First-principles data

compound & functional & remark & log₁₀ of the free-hole density n$_h$ in cm⁻³ & acceptor energy level [eV] & log₁₀ of the solubility C$_{sol}$ in cm⁻³ & supersaturation (μ − μ$_{sat}$) [eV] \\
\hline
4H polytype of SiC containing 10^20.7 Al dopant atoms/cm³ after 2200 °C growth in a 10^−4 bar hydrogen ambient with anion share 1 followed by annealing at 1250 °C & VASP (PBEsol with hybrid band edges) & hydrogen from H2 or its compound with the anion, whichever gives it the lower chemical potential & 18.47 & 0.354 & 20.36 & 0.278 \\